First-principles data

With TASK, we obtain for a single germanium vacancy near the boundary between SiO₂ and (001) Si₀.₅Ge₀.₅ pseudomorphically strained to silicon (4.9 Å from interface 2 on the Si₀.₅Ge₀.₅ side, at a site with 2 Ge and 2 Si nearest neighbours) (remark: one site in one model; a nearby site is lower; a lower state of another sort isn't counted; the defect moves or rebonds away from this site; not converged with the cell's size; the same calculation in HSE06 missed its lab check) a trap energy E_T − E_V for the -1/-2 transition, with respect to the Si₀.₅Ge₀.₅ valence band of 0.45 eV.